At the DD-PBE0 on HSE06 geometries level, Cl replacing C neighboring P replacing C in 4H-silicon carbide (4H polytype, charge -1, spin 1/2, on the hexagonal site of C and the quasi-cubic site of C, about C1 symmetry, nucleus: Si with 4 C at 1.88 to 1.89 Å, 2.68 Å from the atom with the most spin) (remark: probably depends on the cell's size) shows a net unpaired spin inside the atomic Voronoi polyhedron of 0.057 electrons.
At the r2SCAN on HSE06 geometries level, Mg replacing Hf neighboring Mg replacing Hf in ferroelectric orthorhombic hafnium dioxide (charge -1, spin 1/2, about C1 symmetry, nucleus: O with 1 O at 1.33 Å, 2 Mg at 2.25 to 2.30 Å and 1 Hf at 2.50 Å, 1.33 Å from the atom with the most spin) (remark: this charge is never the stable one; the electron may be partly the host's own) shows a net unpaired spin inside the atomic Voronoi polyhedron of 0.395 electrons.
At the HSE06 level, Se on Si's site next to Zn on Si's site in diamond cubic Si [Fd-3m] (charge +1, spin 1/2, about Cs symmetry, nucleus: Si with 4 Si at 2.35 to 2.36 Å, 3.8 Å from the atom with the most spin, mean of 2 alike, the higher in isotropic coupling's size of 2 such) (remark: probably depends on the cell's size) shows a net unpaired spin inside the atomic Voronoi polyhedron of 0.019 electrons, an integrated s spin density inside the atomic PAW sphere of 0.001 electrons and a N_p↑ − N_p↓ in the atom's PAW sphere of 0.009 electrons.